1. α-cristobalite SiO2(101) with 4.9 NH2 per nm², etch step (*O)SiF3 + HCl(g) → *OH + SiClF3(g) (HCl breaking the last Si-O back bond; once the site has reacted with 2 HF), 1.63 nm² cell: r²SCAN+rVV10 (remark: not checked against measurements; a proton is already shared or passed in the adsorbed state; the surface is metastable, as it has a lower form) adsorption energy E_ads before reaction (negative = exothermic) -0.94 eV
2. amorphous Al2O3 with 7.2 OH per nm², etch step *Al + *OH + HF(g) → *Al-F + H2O(g) (HF turning OH into H2O), 1.11 nm² cell: RPBE//r²SCAN+rVV10 (remark: not checked against measurements; one patch of a glass that a learned potential made; other bonds change too; the surface is metastable, as it has a lower form) E_ads before reaction (negative = bound) -0.62 eV, ΔE_rxn (separated reactants → separated products) 0.47 eV, ΔE_rxn (separated reactants → adsorbed products, before desorption) -0.05 eV
3. clean Ge(001)-2×1, reaction GeH3SiH3(g) → GeH2SiH3* + H* (dissociative adsorption) at neighbouring atoms of two dimers in one row (bare Ge and bare Ge), 2.56 nm² cell: rev-vdW-DF2//r²SCAN+rVV10 (remark: not checked against measurements) E_ads before reaction (negative = bound) -0.52 eV, reaction energy ΔE, separated reactants → product -1.27 eV
4. adsorbate-free InAs(001)-β2(2×4), reaction GaCl3(g) → GaCl2* + Cl* (dissociative adsorption; GaCl2 goes to the As atom and Cl to the In atom) at a threefold atom at the trench's edge and the dimer atom that it bears (bare In and bare As), 2.96 nm² surface cell: rev-vdW-DF2//r²SCAN+rVV10 (remark: not checked against measurements) E_ads before reaction (negative = bound) -1.49 eV, reaction energy ΔE, separated reactants → product -0.91 eV
5. bare GaAs(110) surface, reaction InMe3 → InMe2* + Me* (dissociative adsorption), 1.35 nm² surface cell: r²SCAN+rVV10 (remark: not checked against measurements) E_ads before reaction (negative = bound) -1.16 eV, reaction energy ΔE, separated reactants → product -1.81 eV
6. chlorinated m-HfO2(-111) with 9.2 Cl/nm², ligand transfer Cl* + Htfac → tfac* + HCl (tfac = trifluoroacetylacetonate), which hands tfac to a top Hf atom (originally bonded to 4 O and 3 Cl), 1.31 nm² surface cell: RPBE//r²SCAN+rVV10 (remark: not checked against measurements; includes the strain of a crowded layer) E_ads before reaction (negative = bound) 0.28 eV
7. H-terminated 4H-SiC(000-1), one H per top C atom, etch step (*Si)3CH + F(g) → (*Si)3C• + HF(g) (F• taking H), 0.98 nm² surface cell: r²SCAN+rVV10 (remark: not checked against measurements; on the hexagonally stacked one of this polytype's two terraces; the gas has taken charge in one state, which semilocal DFT tends to put too low) E_ads before reaction (negative = bound) -1.55 eV
8. silicon (100)-(2×1) with a single chlorine on each dimer atom, etch step (*Si)2(*SiCl)SiCl + Cl(g) → (*Si)2SiCl2 + *SiCl• (Cl• breaking the Si-Si dimer bond; biaxially strained by +2%), 1.23 nm² surface cell: rev-vdW-DF2//r²SCAN+rVV10 (remark: not checked against measurements; without the halogen atom's spin-orbit coupling) E_ads before reaction (negative = bound) -0.40 eV, ΔE_rxn (separated reactants → product) -1.76 eV
9. bixbyite In2O3(111) with a bridging hydroxyl coverage of 3.4 OH/nm², reaction O-H* + InMe2(OiPr) → O-InMe(OiPr)* + CH4 (first ligand exchange), 1.78 nm² surface cell: rev-vdW-DF2//r²SCAN+rVV10 (remark: not checked against measurements) E_ads before reaction (negative = bound) -2.24 eV, ΔE_rxn from the separated reactants to the separated products -1.99 eV, ΔE_rxn from the separated reactants to the adsorbed products, prior to desorption -2.15 eV, desorption energy E_des (gaseous product) 0.16 eV
10. bare β-Mo2N(001), etch step HF(g) → F (on 1 Mo) + H (on 1 N) (HF splitting its H-F bond, starting over Mo and N), 1.44 nm² cell: rev-vdW-DF2//r²SCAN+rVV10 (remark: not checked against measurements; its electronic state is in doubt; r2SCAN+rVV10's magnetism here may be an artefact; the surface is metastable, as it has a lower form) E_ads before reaction (negative = bound) -0.39 eV, ΔE_rxn (separated reactants → product) -1.06 eV
11. clean La2O3(0001) (hexagonal polymorph), etch step COF2(g) → COF (on 1 La and 1 O) + F (on 3 La), with the surface's La-O formed (COF2 breaking its C-F bond), 1.20 nm² surface cell: HSE06-D3(BJ)//r²SCAN+rVV10 (remark: not checked against measurements; the adsorbed state is a chemically bound adduct; the path starts from an adduct) adsorption energy E_ads before reaction (negative = exothermic) -2.04 eV
12. InF3(01-12), ligand transfer F* + SiCl(CH3)3 → Cl* + SiF(CH3)3, which hands Cl to a top In atom (originally bonded to 6 F), 1.17 nm² surface cell: RPBE//r²SCAN+rVV10 (remark: not checked against measurements) E_ads before reaction (negative = bound) 0.33 eV, ΔE_rxn (separated reactants → separated products) -0.56 eV, ΔE_rxn (separated reactants → adsorbed products, before desorption) -0.36 eV, desorption energy of the product molecule -0.19 eV
13. otherwise H-covered diamond(111), reaction H(g) + SiH2Cl* → SiH2* + HCl(g) (abstraction by a radical) at a surface C atom, a neighbouring C bears H, 0.88 nm² cell: ωB97M-V//r²SCAN+rVV10 with a CCSD(T) cluster correction (remark: not checked against measurements) E_ads before reaction (negative = bound) 0.02 eV, ΔE_rxn from the separated reactants to the separated products 0.05 eV, ΔE_rxn from the separated reactants to the adsorbed products, prior to desorption -0.12 eV, desorption energy E_des (gaseous product) 0.16 eV
14. β-Si3N4(0001) with 6.0 NH2 and 6.0 NH per nm², etch step (*N)2(*NH)Sn(NH2) + HF(g) → (*N)2(*NH)SnF + NH3(g) (HF replacing NH2; Sn in place of the reacting Si atom), 1.50 nm² cell: HSE06-D3(BJ)//r²SCAN+rVV10 (remark: not checked against measurements) adsorption energy E_ads before reaction (negative = exothermic) -0.84 eV, ΔE (separated reactants → separated products) -0.56 eV, ΔE (separated reactants → adsorbed products) -0.78 eV, desorption energy E_des of the volatile product 0.22 eV
15. (100) surface of Si0.5Ge0.5 in the 2×1 reconstruction with one F at each end of every dimer, etch step (*Ge)(*Si)(*SiF)GeF + HF(g) → (*Si)(*SiF)GeF2 + *GeH (HF breaking the Ge-Ge back bond), reacting Ge with initial Ge–F 1.75 Å, Ge–Si 2.40 and 2.47 Å and Ge–Ge 2.43 Å, 2.43 Å bond cleaved, 1.22 nm² supercell: rev-vdW-DF2//r²SCAN+rVV10 (remark: not checked against measurements; one random arrangement of the alloy) adsorption energy E_ads before reaction (negative = exothermic) -0.48 eV, ΔE (separated reactants → product) 0.31 eV
16. (11-20) facet of α-AlF3, ligand transfer F* + SiHCl(CH3)2 → Cl* + SiHF(CH3)2, which hands Cl to a top Al atom (originally bonded to 5 F), 1.39 nm² surface cell: rev-vdW-DF2//r²SCAN+rVV10 (remark: not checked against measurements) E_ads before reaction (negative = bound) -0.89 eV, ΔE_rxn (separated reactants → adsorbed products, before desorption) -0.55 eV